Calculated properties

Q: What does r2SCAN+rVV10 with HSE06 band edges give for BaSiO3 (001)/GeSb2Te4 (0001)?
A: The valence-band offset (BaSiO3 minus GeSb2Te4) is -2.10 eV and the conduction-band offset (BaSiO3 minus GeSb2Te4) is 4.13 eV.

Task: estimate the r2SCAN+rVV10 with HSE06 band edges result for LaInO3 (110)/CaPdF6 (01-12).
Answer: valence-band offset (LaInO3 minus CaPdF6) 2.82 eV and conduction-band offset (LaInO3 minus CaPdF6) 2.73 eV